Relaxed structures from a DFT study of Ge at the coincidence interface of Rh(111) with O-terminated α-quartz SiO2(0001)

They can include metastable forms and reference structures, such as a clean host or a free molecule. Learned potentials proposed many of the starting structures, and made any amorphous part.

A periodic cell (GeO48Rh91Si20), relaxed in r2SCAN with the first 25 atoms held:
160
Lattice="9.4058 2.3273 0 -6.7184 6.982 0 1.2485 0.1723 25.9086" pbc="T T T"
Si 6.759 2.801 22.11
Si -1.368 5.138 22.058
Si 3.538 5.823 22.062
Si 2.086 1.313 22.208
O 3.373 4.377 22.746
O -1.417 3.805 22.944
O 6.399 4.162 22.872
O -1.533 6.417 23.088
O -4.511 6.906 23.083
O 6.554 1.607 23.213
O 1.36 2.375 23.244
O 3.611 6.901 23.314
Rh -2.983 6.443 24.559
Rh 3.714 4.147 24.734
Rh -0.254 1.803 24.829
Rh 5.121 1.808 24.815
Rh 1.062 4.144 24.845
Rh 6.403 4.155 24.824
Rh -0.327 6.392 24.82
Rh 5.032 6.444 24.834
Rh 1.053 8.769 24.837
Rh 3.719 8.832 24.817
Rh 2.431 1.874 24.937
Rh -1.655 4.065 24.865
Rh 2.333 6.461 24.858
Rh 2.504 0.868 1.045
Rh 3.821 3.199 1.036
Rh 6.516 3.209 1.038
Rh -0.222 5.516 1.03
Rh 5.137 5.526 1.049
Rh -0.198 0.851 1.107
Rh -1.567 3.198 1.106
Rh 1.151 3.204 1.114
Rh -2.925 5.522 1.054
Rh 2.473 5.517 1.113
Rh -1.55 7.834 1.119
Rh 1.15 7.863 1.05
Rh 3.84 7.856 1.06
Rh 7.851 2.392 3.249
Rh -4.248 4.739 3.243
Rh -0.211 2.403 3.269
Rh 2.477 2.4 3.259
Rh 5.168 2.398 3.272
Rh -1.568 4.721 3.279
Rh 1.126 4.738 3.272
Rh 3.819 4.725 3.253
Rh 6.507 4.72 3.268
Rh -0.218 7.049 3.262
Rh -5.585 7.054 3.257
Rh -2.892 7.053 3.288
Rh 2.472 7.051 3.289
Rh 1.131 1.626 5.466
Rh 3.811 1.623 5.471
Rh 6.497 1.633 5.463
Rh -2.913 3.946 5.465
Rh 2.469 3.949 5.46
Rh 7.849 3.947 5.454
Rh -0.217 3.953 5.458
Rh 5.152 3.951 5.455
Rh -4.25 6.279 5.468
Rh -1.56 6.276 5.466
Rh 1.128 6.282 5.474
Rh 3.811 6.276 5.464
Rh 2.475 8.602 5.472
Rh -0.206 5.511 7.642
Rh 5.153 5.512 7.646
Rh 2.452 0.848 7.677
Rh -0.222 0.855 7.656
Rh -1.555 3.163 7.651
Rh 1.116 3.182 7.675
Rh 3.802 3.179 7.658
Rh 6.502 3.166 7.656
Rh -2.907 5.489 7.66
Rh 2.465 5.495 7.686
Rh -1.569 7.826 7.665
Rh 1.135 7.834 7.663
Rh 3.799 7.832 7.672
Rh 5.136 2.408 9.799
Rh -1.532 4.692 9.811
Rh 3.77 4.723 9.842
Rh 6.467 4.717 9.841
Rh -2.917 7.031 9.812
Rh -0.223 7.059 9.814
Rh -0.229 2.389 9.87
Rh 2.436 2.387 9.923
Rh 7.823 2.399 9.888
Rh 1.148 4.735 9.899
Rh -5.599 7.029 9.852
Rh 5.165 7.033 9.866
Rh 2.455 7.051 9.929
Rh 3.813 1.575 11.927
Rh 5.086 3.966 11.944
Rh -1.603 6.21 11.924
Rh 6.456 1.696 11.985
Rh -0.156 3.945 12.033
Ge -2.807 3.956 11.991
Rh 7.784 4.035 12.023
Rh -4.215 6.273 12.048
Rh 3.796 6.316 11.998
Rh 2.452 8.603 12.036
Rh 1.114 1.531 12.05
Rh 1.049 6.399 12.065
Rh 2.449 3.983 12.251
O 5.681 6.02 13.618
O 5.012 1.435 13.713
O 9.815 2.526 13.719
O 3.933 3.77 13.754
O 1.124 4.114 13.836
O 7.9 4.324 14.006
O 0.395 6.652 14.134
O -3.687 6.226 14.312
Rh -1.653 6.564 14.37
Si 4.385 2.584 14.755
Si 8.929 3.386 14.799
Si 1.177 5.409 14.838
Si -3.536 4.696 14.867
O 2.657 5.928 15.237
O -1.939 4.753 15.387
O 3.254 1.866 15.648
O 0.632 1.869 15.657
O 5.569 3.114 15.693
O 8.121 2.448 15.865
O 5.038 6.48 16.12
O 0.479 4.987 16.247
Si 1.933 1.591 16.551
Si 3.536 6.086 16.584
Si 6.727 2.543 16.667
Si -1.012 4.704 16.769
O -4.837 7.08 17.185
O -0.418 8.052 17.168
O -1.179 3.249 17.387
O 3.497 4.705 17.411
O 3.039 7.278 17.547
O 1.943 2.61 17.794
O -1.476 5.824 17.837
O 6.781 3.502 17.96
Si 3.776 8.515 18.291
Si 2.623 3.878 18.498
Si -0.944 7.235 18.461
Si 7.367 4.871 18.561
O 9.307 2.339 19.03
O 6.179 5.85 18.989
O 1.437 4.762 19.125
O -2.166 7.99 19.203
O 4.812 8.003 19.412
O 0.267 7.03 19.511
O 3.601 3.41 19.684
O -1.079 2.274 19.829
Si 5.699 6.874 20.14
Si 4.362 2.156 20.347
Si 9.112 3.278 20.332
Si 1.046 5.831 20.268
O 5.823 2.622 20.812
O 1.177 1.275 20.881
O -2.469 5.266 20.88
O 2.357 6.323 21.057
O 4.888 6.013 21.215
O 0.078 5.174 21.358
O 8.278 2.633 21.55
O 3.566 1.63 21.648

A periodic cell (GeO48Rh91Si20), relaxed in r2SCAN with the first 25 atoms held:
160
Lattice="9.4058 2.3273 0 -6.7184 6.982 0 1.2485 0.1723 25.9086" pbc="T T T"
Si 6.759 2.801 22.11
Si -1.368 5.138 22.058
Si 3.538 5.823 22.062
Si 2.086 1.313 22.208
O 3.373 4.377 22.746
O -1.417 3.805 22.944
O 6.399 4.162 22.872
O -1.533 6.417 23.088
O -4.511 6.906 23.083
O 6.554 1.607 23.213
O 1.36 2.375 23.244
O 3.611 6.901 23.314
Rh -2.983 6.443 24.559
Rh 3.714 4.147 24.734
Rh -0.254 1.803 24.829
Rh 5.121 1.808 24.815
Rh 1.062 4.144 24.845
Rh 6.403 4.155 24.824
Rh -0.327 6.392 24.82
Rh 5.032 6.444 24.834
Rh 1.053 8.769 24.837
Rh 3.719 8.832 24.817
Rh 2.431 1.874 24.937
Rh -1.655 4.065 24.865
Rh 2.333 6.461 24.858
Rh 2.504 0.873 1.042
Rh 3.822 3.203 1.033
Rh 6.518 3.213 1.036
Rh -0.22 5.521 1.028
Rh 5.141 5.53 1.045
Rh 1.152 7.87 1.045
Rh -0.197 0.858 1.103
Rh -1.566 3.205 1.106
Rh 1.152 3.21 1.109
Rh -2.925 5.527 1.051
Rh 2.476 5.523 1.11
Rh -1.549 7.838 1.116
Rh 3.841 7.861 1.06
Rh 7.851 2.406 3.24
Rh 3.822 4.735 3.249
Rh -4.245 4.752 3.238
Rh -0.208 2.413 3.266
Rh 2.481 2.412 3.254
Rh 5.17 2.408 3.269
Rh -1.564 4.732 3.277
Rh 1.133 4.748 3.261
Rh 6.509 4.733 3.264
Rh -5.581 7.065 3.254
Rh -2.888 7.063 3.283
Rh -0.216 7.057 3.251
Rh 2.474 7.062 3.284
Rh 5.158 3.965 5.445
Rh 1.132 1.641 5.455
Rh 3.815 1.638 5.464
Rh 6.502 1.643 5.454
Rh -2.914 3.964 5.46
Rh -0.218 3.969 5.45
Rh 2.472 3.965 5.455
Rh 7.849 3.964 5.451
Rh -4.248 6.302 5.465
Rh -1.555 6.286 5.47
Rh 1.135 6.303 5.453
Rh 3.816 6.298 5.455
Rh 2.475 8.625 5.457
Rh 1.119 3.21 7.648
Rh 3.806 3.199 7.649
Rh -2.9 5.518 7.646
Rh -0.203 5.538 7.629
Rh 5.155 5.529 7.623
Rh 1.135 7.853 7.65
Rh -0.216 0.869 7.651
Rh 2.458 0.87 7.663
Rh -1.549 3.191 7.656
Rh 6.506 3.192 7.656
Rh 2.468 5.516 7.667
Rh 3.801 7.844 7.672
Rh -1.563 7.858 7.664
Rh -0.201 2.421 9.85
Rh 5.137 2.441 9.808
Rh -1.548 4.718 9.843
Rh 3.784 4.741 9.826
Rh 6.52 4.746 9.791
Rh -5.579 7.051 9.844
Rh -2.922 7.064 9.81
Rh -0.223 7.08 9.808
Rh 5.153 7.07 9.814
Rh 2.447 2.424 9.882
Rh 7.845 2.414 9.876
Rh 1.148 4.753 9.861
Rh 2.478 7.052 9.931
Rh -2.901 3.974 11.919
Rh 5.205 3.974 11.915
Rh -1.579 6.277 11.893
Rh 1.123 1.62 12.013
Rh 3.785 1.711 11.959
Rh 6.462 1.706 11.977
Rh -0.161 4.016 11.984
Rh 7.841 4.037 12.036
Rh 1.059 6.433 12.035
Rh 2.475 8.634 12.02
Rh 3.748 6.211 12.067
Rh -4.241 6.289 12.056
Ge 2.723 3.909 12.781
O 5.405 5.889 13.62
O 9.829 2.518 13.706
O 4.849 1.47 13.763
O 1.155 4.307 13.778
O 8.001 4.38 14.016
O -3.797 6.131 14.232
O 0.258 6.75 14.158
Rh -1.788 6.55 14.326
O 3.574 3.713 14.387
Si 9.023 3.419 14.807
Si 5.735 6.927 14.816
Si 1.077 5.548 14.869
Si 4.359 2.475 15.006
O -2.063 4.709 15.328
O 2.515 6.118 15.316
O 0.82 1.856 15.597
O 5.673 3.025 15.725
O 8.241 2.521 15.931
O 3.452 1.57 15.995
O 4.95 6.453 16.135
O 0.367 4.975 16.203
Si 3.457 6.05 16.625
Si 1.97 1.47 16.658
Si 6.833 2.509 16.715
Si -1.128 4.698 16.713
O -4.954 6.96 17.229
O -0.269 8.002 17.202
O 3.384 4.599 17.326
O -1.246 3.245 17.351
O 3.013 7.139 17.727
O -1.555 5.845 17.773
O 1.889 2.501 17.892
O 6.798 3.47 18.009
Si -0.942 7.208 18.442
Si 3.715 8.434 18.389
Si 2.583 3.813 18.503
Si 7.354 4.867 18.567
O 6.158 5.838 19.001
O 9.251 2.287 19.095
O 1.412 4.707 19.141
O -2.15 8.008 19.163
O 0.217 6.954 19.534
O 4.797 8.006 19.498
O 3.622 3.416 19.664
O -1.059 2.294 19.817
Si 5.703 6.86 20.165
Si 4.371 2.152 20.329
Si 9.105 3.293 20.35
Si 1.043 5.787 20.281
O 5.831 2.61 20.808
O 1.177 1.285 20.88
O -2.441 5.256 20.86
O 2.371 6.303 21.031
O 4.913 6 21.253
O 0.104 5.152 21.408
O 3.563 1.623 21.625
O 8.285 2.664 21.581

A periodic cell (GeO48Rh92Si20), relaxed in r2SCAN with the first 25 atoms held:
161
Lattice="9.4058 2.3273 0 -6.7184 6.982 0 1.2485 0.1723 25.9086" pbc="T T T"
Si 6.759 2.801 22.11
Si -1.368 5.138 22.058
Si 3.538 5.823 22.062
Si 2.086 1.313 22.208
O 3.373 4.377 22.746
O -1.417 3.805 22.944
O 6.399 4.162 22.872
O -1.533 6.417 23.088
O -4.511 6.906 23.083
O 6.554 1.607 23.213
O 1.36 2.375 23.244
O 3.611 6.901 23.314
Rh -2.983 6.443 24.559
Rh 3.714 4.147 24.734
Rh -0.254 1.803 24.829
Rh 5.121 1.808 24.815
Rh 1.062 4.144 24.845
Rh 6.403 4.155 24.824
Rh -0.327 6.392 24.82
Rh 5.032 6.444 24.834
Rh 1.053 8.769 24.837
Rh 3.719 8.832 24.817
Rh 2.431 1.874 24.937
Rh -1.655 4.065 24.865
Rh 2.333 6.461 24.858
Rh 2.522 0.879 1.038
Rh 3.838 3.208 1.028
Rh 6.533 3.22 1.032
Rh -2.908 5.532 1.042
Rh -0.204 5.526 1.025
Rh 5.155 5.536 1.041
Rh 1.168 7.875 1.039
Rh 3.86 7.868 1.048
Rh -0.179 0.863 1.1
Rh -1.546 3.211 1.096
Rh 1.172 3.218 1.101
Rh 2.495 5.53 1.106
Rh -1.531 7.847 1.107
Rh 2.517 2.422 3.239
Rh 7.886 2.416 3.23
Rh 3.86 4.747 3.244
Rh 6.551 4.743 3.249
Rh -4.207 4.761 3.221
Rh -5.547 7.076 3.244
Rh -0.178 7.07 3.238
Rh -0.173 2.424 3.256
Rh 5.206 2.417 3.262
Rh -1.525 4.746 3.26
Rh 1.17 4.759 3.252
Rh -2.854 7.076 3.264
Rh 2.513 7.073 3.272
Rh 1.188 1.653 5.443
Rh 3.87 1.651 5.45
Rh 6.558 1.658 5.439
Rh -2.851 3.982 5.432
Rh -0.165 3.986 5.435
Rh 2.527 3.979 5.431
Rh 5.216 3.982 5.434
Rh 7.906 3.98 5.438
Rh -4.194 6.307 5.435
Rh -1.507 6.307 5.439
Rh 1.187 6.318 5.44
Rh 3.872 6.313 5.439
Rh 2.53 8.641 5.444
Rh -0.144 0.888 7.643
Rh 2.533 0.889 7.638
Rh -1.487 3.216 7.631
Rh 1.188 3.227 7.618
Rh 3.888 3.218 7.622
Rh 6.583 3.214 7.634
Rh -2.829 5.544 7.63
Rh 2.538 5.547 7.644
Rh -0.134 5.557 7.616
Rh 5.234 5.552 7.603
Rh -1.486 7.875 7.646
Rh 1.208 7.878 7.63
Rh 3.879 7.861 7.637
Rh -0.129 2.444 9.809
Rh 2.581 2.445 9.797
Rh 5.255 2.471 9.804
Rh -1.477 4.745 9.822
Rh 1.21 4.791 9.808
Rh 3.921 4.792 9.754
Rh 6.617 4.764 9.794
Rh -5.501 7.072 9.845
Rh -2.837 7.095 9.792
Rh -0.133 7.106 9.79
Rh 5.244 7.107 9.79
Rh 7.951 2.438 9.857
Rh 2.56 7.093 9.902
Rh 1.26 1.668 11.911
Rh 3.931 1.707 11.933
Rh 6.583 1.715 11.942
Rh -2.794 3.999 11.928
Rh 5.272 4.011 11.917
Rh 2.603 4.063 11.885
Rh -1.491 6.306 11.88
Rh 7.972 4.019 12.032
Rh -0.119 4.059 11.973
Rh 3.913 6.337 11.986
Rh 1.166 6.398 12.04
Rh 2.586 8.667 12.043
Rh -4.157 6.327 12.054
O 5.471 5.843 13.624
O 4.806 1.458 13.817
Ge 1.67 2.73 13.915
O 8.156 4.13 14.035
O 2.729 8.714 14.036
O 0.664 4.186 14.186
O -3.801 6.111 14.233
O 0.266 6.77 14.183
Rh -1.786 6.516 14.322
Si 8.985 3.026 14.84
O 3.142 3.317 14.756
Si 5.725 6.905 14.818
Si 0.961 5.581 15.015
Si 4.331 2.301 15.147
O 2.486 5.965 15.337
O 1.015 1.561 15.423
O -2.083 4.692 15.381
O 5.62 3.026 15.756
O 4.902 6.447 16.123
O 3.605 1.27 16.192
O 8.229 2.6 16.21
O 0.286 5.214 16.445
Si 3.432 6.004 16.64
Si 2.068 1.3 16.716
Si 6.745 2.545 16.83
Si -1.207 4.739 16.802
O -5.026 6.862 17.303
O -0.373 8.034 17.275
O -1.249 3.253 17.392
O 3.422 4.572 17.381
O 2.945 7.078 17.748
O 1.873 2.487 17.775
O -1.721 5.849 17.86
O 6.661 3.529 18.094
Si 2.562 3.769 18.496
Si -1.014 7.182 18.494
Si 3.618 8.356 18.461
Si 7.329 4.894 18.608
O 6.157 5.899 19.016
O 9.174 2.255 19.133
O 1.378 4.634 19.143
O -2.199 7.97 19.249
O 0.199 6.899 19.519
O 4.702 7.978 19.579
O 3.568 3.358 19.673
O -1.069 2.292 19.838
Si 5.687 6.876 20.206
Si 1.039 5.743 20.27
Si 4.362 2.148 20.375
Si 9.098 3.293 20.373
O 5.834 2.617 20.804
O 1.189 1.278 20.862
O -2.456 5.287 20.875
O 2.382 6.268 20.995
O 4.932 5.975 21.281
O 0.104 5.131 21.409
O 8.295 2.67 21.612
O 3.574 1.641 21.682

A periodic cell (GeO48Rh91Si20), relaxed in r2SCAN with the first 25 atoms held:
160
Lattice="9.4058 2.3273 0 -6.7184 6.982 0 1.2485 0.1723 25.9086" pbc="T T T"
Si 6.759 2.801 22.11
Si -1.368 5.138 22.058
Si 3.538 5.823 22.062
Si 2.086 1.313 22.208
O 3.373 4.377 22.746
O -1.417 3.805 22.944
O 6.399 4.162 22.872
O -1.533 6.417 23.088
O -4.511 6.906 23.083
O 6.554 1.607 23.213
O 1.36 2.375 23.244
O 3.611 6.901 23.314
Rh -2.983 6.443 24.559
Rh 3.714 4.147 24.734
Rh -0.254 1.803 24.829
Rh 5.121 1.808 24.815
Rh 1.062 4.144 24.845
Rh 6.403 4.155 24.824
Rh -0.327 6.392 24.82
Rh 5.032 6.444 24.834
Rh 1.053 8.769 24.837
Rh 3.719 8.832 24.817
Rh 2.431 1.874 24.937
Rh -1.655 4.065 24.865
Rh 2.333 6.461 24.858
Rh 2.518 0.859 1.035
Rh 3.833 3.191 1.028
Rh 6.529 3.204 1.03
Rh -2.911 5.513 1.046
Rh -0.209 5.508 1.026
Rh 5.15 5.519 1.043
Rh 1.164 7.855 1.039
Rh -0.183 0.844 1.099
Rh -1.552 3.191 1.095
Rh 1.166 3.197 1.106
Rh 2.487 5.509 1.103
Rh -1.535 7.827 1.107
Rh 3.853 7.847 1.052
Rh 2.507 2.385 3.244
Rh 7.877 2.382 3.227
Rh -4.218 4.726 3.23
Rh 3.847 4.709 3.241
Rh -5.555 7.04 3.238
Rh -0.187 7.036 3.242
Rh -0.184 2.387 3.256
Rh 5.199 2.383 3.256
Rh -1.537 4.707 3.263
Rh 1.158 4.722 3.257
Rh 6.535 4.707 3.254
Rh -2.859 7.039 3.271
Rh 2.503 7.038 3.277
Rh 1.171 1.604 5.446
Rh 6.545 1.609 5.434
Rh -2.87 3.926 5.439
Rh -0.177 3.929 5.438
Rh 2.511 3.926 5.439
Rh 5.197 3.928 5.435
Rh 7.888 3.931 5.441
Rh -4.209 6.256 5.438
Rh -1.518 6.256 5.445
Rh 1.178 6.259 5.442
Rh 3.856 6.255 5.447
Rh 2.517 8.588 5.441
Rh 3.852 1.604 5.45
Rh -0.171 0.816 7.636
Rh 2.51 0.829 7.632
Rh -1.504 3.131 7.628
Rh 6.555 3.142 7.637
Rh 1.169 3.153 7.648
Rh 3.86 3.151 7.635
Rh -2.844 5.466 7.628
Rh -0.154 5.487 7.612
Rh 5.203 5.477 7.627
Rh -1.505 7.805 7.639
Rh 1.19 7.805 7.62
Rh 3.862 7.802 7.642
Rh 2.517 5.469 7.654
Rh 5.214 2.379 9.787
Rh 7.91 2.369 9.839
Rh -1.492 4.637 9.788
Rh 1.211 4.673 9.826
Rh 3.86 4.696 9.812
Rh 6.544 4.682 9.83
Rh -5.543 7.017 9.795
Rh -2.859 7.024 9.752
Rh -0.116 7.024 9.78
Rh 5.222 7.019 9.775
Rh -0.161 2.365 9.858
Rh 2.505 2.353 9.879
Rh 2.546 7.024 9.902
Rh -1.491 6.218 11.826
Rh 3.892 1.572 11.901
Rh 6.572 1.6 11.931
Rh -2.833 3.935 11.941
Rh -4.165 6.252 11.91
Rh 1.188 1.516 12.04
Rh -0.115 3.928 11.995
Rh 5.201 3.929 11.971
Rh 7.872 3.957 11.975
Rh 1.209 6.242 11.979
Rh 3.931 6.303 12.017
Rh 2.524 8.567 12.035
Rh 2.565 3.893 12.065
O 0.908 4.966 13.621
O 9.891 2.537 13.733
O 5.575 6.243 13.694
O 3.771 3.901 13.808
O 4.697 1.532 13.875
O 7.928 4.306 13.909
Ge -1.781 6.735 14.042
Si 8.921 3.379 14.775
Si 4.2 2.755 14.865
O -3.27 6.246 14.879
O -0.326 6.817 15.036
Si -3.44 4.626 15.099
Si 0.879 5.726 15.058
O 2.332 6.342 15.387
O 0.522 1.91 15.706
O 5.475 3.202 15.728
O -1.996 4.224 15.723
O 3.1 2.043 15.788
O 8.025 2.466 15.784
O 4.833 6.555 16.151
O 0.516 4.742 16.285
Si 3.352 6.197 16.642
Si 1.799 1.644 16.654
Si 6.679 2.656 16.666
Si -0.964 4.595 16.922
O -4.975 7.103 17.215
O 3.307 4.715 17.292
O -0.407 8.232 17.328
O -1.421 5.9 17.774
O 2.97 7.271 17.777
O -0.878 3.342 17.898
O 6.82 3.703 17.872
O 1.841 2.582 17.954
Si 3.708 8.57 18.389
Si 2.576 3.9 18.496
Si -0.953 7.279 18.491
Si 7.365 4.938 18.718
O 6.149 5.955 18.975
O 9.233 2.425 19.084
O 1.448 4.813 19.169
O -2.213 7.975 19.238
O 4.779 8.115 19.509
O 3.656 3.463 19.617
O 0.227 7.055 19.578
O 8.073 4.524 20.108
Si 5.67 6.942 20.158
Si 4.353 2.189 20.328
Si 1.036 5.866 20.304
Si 9.048 3.278 20.438
O 5.824 2.625 20.809
O 1.129 1.31 20.916
O -2.473 5.292 20.895
O 2.345 6.355 21.097
O 4.885 6.031 21.216
O 0.088 5.166 21.389
O 3.541 1.683 21.632
O 8.299 2.534 21.654

A slab (GeO48Rh91Si20), relaxed in r2SCAN with the first 25 atoms held:
160
Lattice="9.4058 2.3273 0 -6.7184 6.982 0 0 0 39.36" pbc="T T F"
Si 6.759 2.801 15.211
Si -1.368 5.138 15.159
Si 3.538 5.823 15.162
Si 2.086 1.313 15.308
O 3.373 4.377 15.846
O -1.417 3.805 16.044
O 6.399 4.162 15.973
O -1.533 6.417 16.189
O -4.511 6.906 16.183
O 1.36 2.375 16.344
O -0.164 8.589 16.314
O 3.611 6.901 16.414
Rh -2.983 6.443 17.659
Rh 3.714 4.147 17.835
Rh -0.254 1.803 17.93
Rh 5.121 1.808 17.916
Rh 1.062 4.144 17.946
Rh 6.403 4.155 17.924
Rh -0.327 6.392 17.92
Rh 5.032 6.444 17.935
Rh -5.687 6.505 17.917
Rh 1.053 8.769 17.938
Rh 2.431 1.874 18.037
Rh -1.655 4.065 17.965
Rh 2.333 6.461 17.959
O -1.01 1.523 6.525
O 3.761 2.57 6.521
O -4.145 4.896 6.539
O 0.378 6.108 6.498
O 3.198 3.741 7.469
O -4.703 6.043 7.519
O -0.067 7.269 7.523
O -1.519 2.645 7.561
Si 0.858 6.035 8.041
Si -0.592 1.414 8.085
Si 4.125 2.562 8.098
Si -3.802 4.829 8.119
O 2.367 6.275 8.488
O 0.896 1.684 8.584
O 5.584 2.909 8.636
O -2.353 5.138 8.699
O 3.455 1.51 9.12
O 8.155 2.642 9.066
O 0.229 5 9.104
O 4.897 6.101 9.113
Si 1.97 1.363 9.741
Si 6.69 2.545 9.748
Si 3.394 5.959 9.689
Si -1.22 4.813 9.792
O 3.216 4.478 10.314
O -4.934 6.85 10.318
O -0.27 8.047 10.333
O -1.295 3.296 10.351
O 3.126 7.01 10.889
O 1.785 2.4 10.973
O 6.607 3.579 10.987
O -1.404 5.821 11.044
Si -5.677 6.041 11.509
Si -2.097 2.579 11.568
Si 2.479 3.736 11.559
Si -0.882 7.243 11.598
O -3.242 3.576 12.083
O 1.359 4.683 12.221
O 2.533 9.227 12.165
O -2.121 8.006 12.303
O 3.557 3.379 12.705
O -4.618 5.712 12.671
O 0.305 7.035 12.675
O -1.086 2.245 12.79
Si -3.703 4.544 13.283
Si -0.312 0.956 13.397
Si 4.354 2.174 13.425
Si 1.047 5.782 13.367
O 5.796 2.666 13.923
O 1.147 1.294 13.987
O -2.454 5.268 13.988
O 2.384 6.27 14.118
O 4.922 5.983 14.359
O 0.096 5.16 14.494
O 8.266 2.673 14.641
O 3.553 1.64 14.726
Rh 5.073 3.375 20.045
Rh 7.769 3.385 20.048
Rh 1.029 5.692 20.044
Rh 1.054 1.028 20.119
Rh 3.756 1.041 20.055
Rh -3.015 3.375 20.058
Rh -0.314 3.374 20.117
Rh 2.402 3.379 20.122
Rh -4.316 5.703 20.071
Rh -1.673 5.697 20.06
Rh 3.725 5.691 20.124
Rh -0.297 8.011 20.128
Rh 2.402 8.04 20.06
Rh -1.64 2.575 22.28
Rh 1.045 2.579 22.292
Rh 3.736 2.575 22.259
Rh 6.424 2.578 22.285
Rh 9.102 2.573 22.261
Rh -2.99 4.918 22.252
Rh -0.31 4.9 22.29
Rh 2.385 4.911 22.284
Rh 5.076 4.903 22.268
Rh -4.33 7.231 22.269
Rh -1.631 7.233 22.293
Rh 1.04 7.225 22.274
Rh 3.73 7.23 22.298
Rh -0.3 1.803 24.478
Rh 2.394 1.8 24.478
Rh 5.072 1.801 24.478
Rh -1.653 4.133 24.473
Rh 1.041 4.134 24.479
Rh 3.732 4.125 24.467
Rh 6.415 4.132 24.47
Rh -5.674 6.456 24.475
Rh -2.988 6.456 24.47
Rh -0.302 6.456 24.483
Rh 2.389 6.461 24.478
Rh 5.074 6.456 24.476
Rh 1.04 8.786 24.476
Rh 1.039 1.036 26.675
Rh 3.728 1.029 26.675
Rh -2.987 3.354 26.669
Rh -0.3 3.354 26.686
Rh 2.38 3.365 26.674
Rh 5.07 3.356 26.676
Rh 7.763 3.358 26.678
Rh -4.333 5.683 26.683
Rh -1.639 5.682 26.68
Rh 1.043 5.691 26.678
Rh 3.732 5.684 26.689
Rh -0.298 8.016 26.692
Rh 2.394 8.018 26.674
Rh -1.649 2.585 28.861
Rh 1.048 2.585 28.862
Rh 3.729 2.572 28.854
Rh 6.416 2.575 28.861
Rh 9.105 2.582 28.857
Rh -2.979 4.913 28.853
Rh -0.31 4.917 28.86
Rh 2.384 4.914 28.856
Rh 5.077 4.905 28.857
Rh -4.32 7.243 28.855
Rh -1.647 7.238 28.869
Rh 1.038 7.245 28.857
Rh 3.736 7.241 28.861
Rh -0.299 1.808 31.008
Rh 2.367 1.812 31.009
Rh -1.642 4.12 31.012
Rh 1.048 4.132 31.012
Rh 3.722 4.141 31.011
Rh 6.42 4.143 31.014
Rh -5.685 6.461 31.011
Rh 2.396 6.467 31.011
Rh 5.07 6.452 31.012
Rh 1.055 8.804 31.012
Rh 5.068 1.888 31.062
Rh -3.056 6.42 31.062
Rh -0.23 6.427 31.062
Ge -1.643 7.24 32.825
